Simulation summary

Calculations on a Te dopant on a P site (Te_P) in Cu5AlP (P4/mmm, tetragonal) (1 in 4) with HSE yield a density of states N(E) averaged over approximately EF ± 0.4 eV of 0.223 states/eV per atom.
With GGA-PBEsol, we obtain for Cr4AlGeC2 (P-6m2, hexagonal) an elastic tensor component C33 of 380.3 GPa, an elastic tensor component C44 of 107.8 GPa, a ν_VRH of 0.268, a longitudinal wave velocity of the polycrystalline aggregate of 7.529 km s⁻¹, a vt (polycrystal) of 4.239 km s⁻¹ and a ΘD (elastic) of 634.9 K.
With vdW-DF-cx, we obtain for VIrRh4 (Cmmm, orthorhombic) a density of states N(E) averaged over approximately EF ± 0.4 eV of 0.852 states/eV per atom.
Calculations on the (110) surface of RhPd5 (P4/mmm) (5.8 Å film) with TASK yield a calculated VBM–CBM gap of 0.00 eV.
With GGA-PBEsol, we obtain for a neutral Bi-on-I antisite (Bi_I) in PrBi2O4I (P4/mmm, tetragonal) (32-atom cell) a density of states N(E) averaged over approximately EF ± 0.4 eV of 0.793 states/eV per atom, a near-EF spin polarization of 90.69 %, a net spin magnetization integrated over the cell of 6.461 μ_B and a maximum local spin moment of 1.631 μ_B.
Calculations on the (110) surface of TiNb2Ru3 (P4/mmm) (6.4 Å film) with HSE (remark: doubtful: it includes the strain energy of another functional's geometry) yield a surface energy of 2.49 J/m2.
Calculations on an atomically thin sheet of tantalum ditelluride (R3m, rhombohedral) (2 layers) with HSE06+D3(BJ) yield a work function of 5.09 eV.
With PET-OMAD-S (machine-learned potential), we obtain for PtPd2Cu (Cmcm, orthorhombic) an E_f of -0.06 eV per atom.
Calculations on Sc2Pd (Fd-3m, cubic) with r²SCAN yield a unit-cell parameter a of 12.45 Å. Experiment gives Sc2Pd (Fd-3m) a = 12.442 Å (E9_3).
Calculations on Y6AgAuZn4 (I4/mmm, tetragonal) with LDA yield a V/N of 21.2 Å³/atom.
With r2SCAN+SOC, we obtain for a neutral Ga-on-Se antisite (Ga_Se) (site 2 of 2) in Y4GaTeSe2 (P2/m, monoclinic) (32-atom cell) a density of states N(E) averaged over approximately EF ± 0.4 eV of 0.346 states/eV per atom.
With HSE, we obtain for an As dopant on a Se site (As_Se) in KCuSe (P6_3/mmc, hexagonal) (1 in 8) (remark: doubtful: a missing or small moment may come from starting with too little spin, or none) a net spin magnetization integrated over the cell of 0.000 μ_B and a maximum local spin moment of 0.000 μ_B.